First-principles data

| Crystal | Symmetry | System | Method | r2SCAN phonon-limited temperature coefficient of resistivity α at 300 K with any correction for spin-orbit coupling [% per K] |
|---|---|---|---|---|
| Sc4Sb3S | Cmmm | - | Ziman's formula (on r2SCAN's electron-phonon coupling, with PBEsol's spin-orbit correction) | 0.369 |
| Pt2 Rh5 | C2/m | spin-orbit: if heavy | Ziman's formula (on r2SCAN's electron-phonon coupling, with PBEsol's spin-orbit correction) | 0.364 |
| Li1 Pa1 Pd6 | P4/mmm | - | Ziman's formula (on r2SCAN's electron-phonon coupling, with PBEsol's spin-orbit correction) | 0.355 |
| Bi1 Sc4 Te3 | R3m | spin-orbit: if heavy | Ziman's formula (on r2SCAN's electron-phonon coupling, with PBEsol's spin-orbit correction) | 0.356 |